Calculated properties

crystal, space group, method, result
PdTe2Se4, "Cmmm, No. 65", r2SCAN+rVV10, "electrons per atom (filled shells, Se 4p) 4.3; band centre from the Fermi level (filled shells, Se 4p) -3.63 eV"
SnAg2Sc8, "C2/m, No. 12", DFT-r2SCAN, bulk modulus 68 GPa
BiYO3, "Pnma, No. 62", DFT-r2SCAN, gap slope with pressure 7.4 meV/GPa; calculated gap slope with log volume -0.91 eV; calculated least direct gap slope with log volume -0.91 eV; hydrostatic bulk modulus 122 GPa
C13H13ClN2O2, "P2_1, No. 4", r2SCAN+rVV10, mean Bader basin volume (C) 9.7 Å³; mean Bader basin volume (H) 5.4 Å³; mean Bader basin volume (O) 16.8 Å³; mean Bader basin volume (N) 15.5 Å³; mean Bader basin volume (Cl) 30.9 Å³